Simulation summary

Hf3SeS5 (space group P31m), sheet, 1 layer by PBE+D3(BJ) → ΔE_f -1.55 eV atom⁻¹